Computed values

compound, symmetry, theory, remark, net moment [μB/atom]
F4 Fe1, "I4/m, No. 87", r2SCAN+U+rVV10, -, 0.0
Hg1 Sn2 Y1, "P4/mmm, No. 123", r2SCAN, -, 0.0
F4 K5 O2 Sc1, "P-3m1, No. 164", r2SCAN, -, 0.0
La2MnO2Cl4, P-4m2, r2SCAN+rVV10, -, 0.0
Li5 S1 Sb1, "I41md, No. 109", r2SCAN+rVV10, -, 0.0
alpha-BaZn2As2, Pnma, r2SCAN+rVV10, -, 0.0
Nb2Co2GeSi, R3m, r2SCAN, -, 0.0
Ba1 Na1 O6 W1 Y1, "F-43m, No. 216", HSE06, -, 0.0
Pt4 Rb1 Tl1, "Cmmm, No. 65", LDA, -, 0.0
Ca2 Mn3 O12 Sb2, "R-3, No. 148", r2SCAN, the magnetic order is undecided, 0.0
Au1 Ba1 Bi1 Te3, "Cmcm, No. 63", r2SCAN+rVV10, -, 0.0
Ca2 Co1 Fe1 O6, "P-1, No. 2", r2SCAN+U, -, 0.7
Cr1 F4 Mn1, "P-1, No. 2", r2SCAN+U, the magnetic order is undecided, 0.7
As4 Ba3 K3 V1, "P63mc, No. 186", r2SCAN, -, 0.2
Au1 Cd1 Hf1, "P-62m, No. 189", r2SCAN, -, 0.1
Cs2LiCeBr6 elpasolite, -, r2SCAN+U, the magnetic order is undecided, 0.1
In1 Mn1 Pd2, "Fm-3m, No. 225", r2SCAN, -, 1.1
Au1 Ca2 P2, "P4/mbm, No. 127", r2SCAN, -, 0.0
K2PdTe2, Immm, r2SCAN, -, 0.0
ordered TiGa0.5Al0.5, "P4/mmm, No. 123", r2SCAN, -, 0.0
Al1 Ir1 Ti1 Zn1, "F-43m, No. 216", r2SCANh, -, 0.0
Ag1 C6 Li1 Mg2, "Cm, No. 8", r2SCAN, -, 0.0
Ba1 Br2 O6, "Fdd2, No. 43", r2SCAN, -, 0.0
Bi1 O2 Tl1, "Pmma, No. 51", r2SCAN+rVV10, -, 0.0
Au1 Cd1 La1, "P-62m, No. 189", r2SCAN, -, 0.0
CoMoAs2O6, I-42d, r2SCAN+U, -, 0.0
Lu2S3, R-3c, HSE06, -, 0.0
I1 Pd1 Te1, "P42/mmc, No. 131", rev-vdW-DF2, -, 0.0
cubic Si3N4, -, r2SCAN, -, 0.0
Al1 F4 Tl1, "C2/c, No. 15", PBEsol, -, 0.0
Li5CdSnSb, R3m, r2SCAN+rVV10, -, 0.0
CdI2-type VBr2, "P-3m1, No. 164", r2SCAN+U, -, 0.0